Simulation summary

With r2SCAN+rVV10, we obtain for the reaction Hf(NMe2)4 → HfC8H24N4(H)* (in which the surface's O-H bond parts, with what it took from the surface in brackets; Hf(NMe2)4 = tetrakis(dimethylamido)hafnium) at a full inhibitor layer of pinacolborane (bound by HBpin + H* → BC6H12O2* + H2; 3.3 per nm²) on OH-terminated amorphous HfO2 (6.7 OH nm⁻²) (1.19 nm² cell) (remark: one patch of a glass that a learned potential made) a reacting N–H bond distance at the saddle point of 1.30 Å and a reacting O–H bond distance at the saddle point of 1.34 Å.
With transition-state theory on optB88-vdW//r2SCAN+rVV10, we obtain for the reaction [C4H9S]* + ZrCp(NMe2)3 → NMe2* + [C4H9S]Zr(C5H5)(NMe2)2 (ZrCp(NMe2)3 = (cyclopentadienyl)tris(dimethylamido)zirconium) at a full inhibitor layer of butanethiol (bound by BuSH → C4H9S* + ½ H2; 5.6 per nm²), less one molecule per cell, on clean TiN(100) surface (1.78 nm² cell, gas at 10 Pa) (remark: not checked against measurements; from a constrained structure, not a true saddle; the reference layer relaxed to a lower form; with estimated vibrations) a log10 of the probability of reaction per gas-surface collision at 250 °C of -50.5.
With transition-state theory on rev-vdW-DF2//r2SCAN+rVV10, we obtain for the reaction [C4H10O3P]H* + Hf(OtBu)4 → [C4H10O3P]Hf(OtBu)3* + tBuOH (Hf(OtBu)4 = tetrakis(tert-butoxo)hafnium) at a full inhibitor layer of butylphosphonic acid (bound by BuPO3H2 → PC4H10O3* + ½ H2; 5.4 per nm²), less one molecule per cell, on bare tungsten(110) (1.48 nm² cell, gas at 10 Pa) (remark: not checked against measurements; a product has no bond to the surface, and might desorb; the reference layer relaxed to a lower form; with estimated vibrations) a log10 of the rate coefficient for desorption of the gaseous product in s⁻¹ at 250 °C of 12.3.
Calculations on the reaction Ru(tmm)(CO)3 → Ru(tmm)(CO)2* + CO (Ru(tmm)(CO)3 = tricarbonyl(trimethylenemethane)ruthenium) at a full inhibitor layer of phenylphosphonic acid (bound by PhPO3H2 + OH* → PC6H6O3* + H2O; 3.4 per nm²), less one molecule per cell, on OH-terminated amorphous SiO2 (4.1 OH nm⁻²) (1.45 nm² cell, gas at 10 Pa) with transition-state theory on optB88-vdW//r2SCAN+rVV10 (remark: not checked against measurements; a higher saddle may lie on the way; an upper limit; from a constrained structure, not a true saddle; one patch of a glass that a learned potential made; the constraint may raise the top; the slab has a lower form; with estimated vibrations) yield a log10 of the forward rate constant from the adsorbed state (s⁻¹) at 250 °C of -19.5.
With transition-state theory on r2SCAN+rVV10, we obtain for the reaction [C4H9S]* + MoO2Cl2 → Cl* + [C4H9S]MoO2Cl at a full inhibitor layer of butanethiol (bound by BuSH → C4H9S* + ½ H2; 5.7 per nm²), less one molecule per cell, on Ru(0001), with a quarter layer of O in hcp hollows (2×2) (1.76 nm² cell, gas at 10 Pa) (remark: not checked against measurements; from a constrained structure, not a true saddle; the reference layer relaxed to a lower form; the top may be a constrained point on the way into the layer; with estimated vibrations) a log10 of the net rate per site in s⁻¹ at 250 °C, ignoring competing reactions of -4.8, a log10 of the net rate per site in s⁻¹ at 400 °C, ignoring competing reactions of -2.5 and a log10 of the net rate per site in s⁻¹ at 550 °C, ignoring competing reactions of -1.0.
With optB88-vdW//r2SCAN+rVV10, we obtain for the reaction HfCp(NMe2)3 → C11H22HfN3* + H* (by C-H scission; HfCp(NMe2)3 = (cyclopentadienyl)tris(dimethylamido)hafnium) at a full inhibitor layer of butyltrihydroxysilane (bound by Si(nBu)(OH)3 → SiC4H11O3* + ½ H2; 5.4 per nm²) on bare copper(111) (1.48 nm² cell) (remark: not checked against measurements; a surface atom is drawn up, over an unknown barrier; from a constrained structure, not a true saddle; the reference layer relaxed to a lower form) an ETS − E(separated reactants) of 2.84 eV, an activation energy Ea referenced to the adsorbed state of 3.60 eV and a ΔETS, inhibited minus uninhibited surface, each at its best site of 3.38 eV.